Computed values

compound	symmetry	case	theory	remark	result
LaScIn2O6 (lanthanum scandium indium oxide)	R-3	+0.8% [11-20] uniaxial strain	DFT (PBEsol)	-	calculated lowest direct band-gap energy E_dir 2.857 eV
TiSi2C3	P3m1	at 10 gigapascals	r2SCAN meta-GGA	-	atomic volume 10.7 Å3/atom
CsMgCuSe2	Cmme	-	DFT-LDA	-	E_f -0.94 eV/atom
ordered InAs0.4Sb0.6	Imm2	-	BEEF-vdW	-	softest optical mode frequency at q = 0 (negative if unstable) 35.38 cm^-1
In4AlAs3Sb2	Imm2	-	DFT (PBEsol)	-	Voigt–Reuss–Hill shear modulus 25.06 GPa; Young's modulus E in the Hill approximation 64.80 GPa; Voigt-Reuss-Hill Poisson ratio ν_VRH 0.293; estimated Vickers hardness (empirical correlation) 3.784 GPa; v_L (polycrystal) 3.991 km/s; transverse elastic wave velocity in the polycrystal 2.160 km/s
ordered Si0.5Sn0.5O2	Cmmm	-	DFT (PBEsol)	-	E_f -2.17 eV/atom
TiTaNiAu	P4mm	-	DFT (PBEsol)	-	intrinsic resistivity at 300 K 14.2 μΩ cm
ZrWS2Te2	P3m1	-	r2SCAN+rVV10	-	softest optical mode frequency at q = 0 (negative if unstable) 21.65 cm^-1
RbClF2	R-3m	-	SevenNet-l3i5 (machine-learned potential)	doubtful: it relaxed to a cell whose proportions differ from the given one's by over 8%; without LO-TO splitting	highest phonon wavenumber at q = 0 (without LO–TO splitting) 452 cm^-1
intermetallic Mg2CoAl3	P6_3/mmc	-	HSE06 hybrid DFT	doubtful: it includes the strain energy of another functional's geometry	E_f -0.09 eV/atom
Re2GaC (rhenium gallium carbide)	R3m	-	RPA@r2SCAN	-	E_f 0.31 eV/atom
PbSnSSe	P2/m	-1% [100] uniaxial strain	DFT-LDA	-	strain energy 0.502 meV per atom; uniaxial stress (+ tensile, − compressive) -0.620 GPa
Sr2CaS3	P-3m1	-	r2SCAN meta-GGA	-	average high-frequency dielectric constant 4.383; polarization-averaged long-wavelength refractive index 2.094; birefringence (n_e − n_o) 0.002
CaO2 (calcium oxide)	Cmcm	-	r2SCAN meta-GGA	-	softest optical mode frequency at q = 0 (negative if unstable) -31.35 cm^-1
intermetallic Cr2Fe	Cmcm	-	DFT-LDA	doubtful: it includes the strain energy of another functional's geometry	E_f 0.11 eV/atom
Cr3Si-type Mo3Sn	-	(001)-plane biaxial strain: -2%	DFT (PBEsol)	without LO-TO splitting	highest phonon wavenumber at q = 0 (without LO–TO splitting) 266 cm^-1
Sr2ZnCuAs2 (strontium zinc copper arsenide)	P-6m2	-	BLYP	-	atomic volume 24.8 Å3/atom
Sn3Pb5O12 (tin lead oxide)	P1	(001) biaxial strain, ε_∥ = +1%, ε_⊥ = 0	DFT (PBEsol)	doubtful	average high-frequency dielectric constant 7.372; polarization-averaged long-wavelength refractive index 2.715
Ba3Au2Zn2As4 (barium gold zinc arsenide)	P-3m1	+1.5% [1-100] uniaxial strain	r2SCAN meta-GGA	-	strain energy 1.456 meV per atom; uniaxial stress (+ tensile, − compressive) 1.270 GPa
Ag2AcScSe4 (silver actinium scandium selenide)	P2/m	-	EV93	doubtful	hole conductivity effective mass (directional harmonic mean) 0.351 m₀
TiSn3S3Se5	P3m1	+1.6% uniaxial strain along [1-100]	DFT-LDA	doubtful: the cells may differ in a second way, such as a distortion that only some of them made, so their differences needn't come from the stated change	calculated lowest direct band-gap energy E_dir 0.344 eV
ordered In0.25Al0.75Sb	Cm	-	r2SCAN meta-GGA	-	atomic volume 30.8 Å3/atom
BaAl2H2 (barium aluminum hydride)	P-3m1	cell parameters taken from BaGa2H2	HSEsol	-	calculated band gap 0.00 eV
Fe2BiNbO6 (iron bismuth niobium oxide)	R3	-	N12-SX	-	net magnetic moment μ 0.80 μB per atom
CuHg2GaTe4 (copper mercury gallium telluride)	Cm	-	HSE06 hybrid DFT	-	calculated band gap 0.25 eV
Li2AgF3 (lithium silver fluoride)	Immm	-	DFT (PBEsol)	-	electron effective mass m* 0.68 m₀
InGa4P5	Imm2	-	HLE16	-	electron effective mass m* 0.14 m₀
Ag2SO2	Fdd2	-	HSE06 hybrid DFT	doubtful: it includes the strain energy of another functional's geometry	excess enthalpy over a mechanical mixture of Fdd2 Ag2O3 and Fdd2 Ag2S3 89.11 meV per atom
intermetallic NiCo5	P2/m	-	DFT (PBEsol)	without LO-TO splitting	highest phonon wavenumber at q = 0 (without LO–TO splitting) 285 cm^-1
YV2Ge2	I4/mmm	-	DFT-LDA	-	softest optical mode frequency at q = 0 (negative if unstable) 131.6 cm^-1
CaIn2Te4 (calcium indium telluride)	I-4	-	DD-r2SCANH	-	calculated lowest direct band-gap energy E_dir 2.313 eV
InGa4AlNAs5	Cm	-	PET-OMat-S (machine-learned potential)	-	softest optical mode frequency at q = 0 (negative if unstable) 49.99 cm^-1